Calculated properties

Task: estimate the GGA-PBEsol result for Cu substituting for Si at the coincidence interface of B20 CoSi(001) with Ta-terminated WC-type TaN(0001) (one solute atom per 1.54 nm², matched at 8:21 surface cells, rotated by 0°, TaN strained by -0.5% and -1.5%) (remark: the same calculation in r2SCAN missed its lab check; an idealized interface, with no sites tried inside the TaN; the interface was relaxed in a higher electronic state; the conductor would break within itself first).
Answer: Rice-Wang change in the work of separation per solute atom (negative if embrittling) (solute on the CoSi fracture surface) 0.73 eV

Q: What does r2SCAN on r2SCAN+rVV10 geometries give for intact adsorbed BF3 on bare W(110) (coverage 0.88 per nm²)?
A: The work function with the adsorbate is 4.96 eV.

Q: What does r2SCAN+rVV10 give for a Cl atom (bonded to Al) of intact adsorbed AlCl3 on bare, unpassivated (10-10) GaN (at a coverage of 1.01/nm²) (remark: at best metastable, as a reacted form is lower)?
A: The bond length Cl-Al is 2.15 Å and the height above the adsorbate-free surface's top heavy atom is 2.6 Å.

Q: What does r²SCAN give for NbOI2-structured monolayer HfOBr2 (zero polar displacement, clamped to the polar-phase cell) (remark: not checked against measurements; it has no polar well)?
A: The energy relative to the polar form is 0.0 meV per 8-atom cell.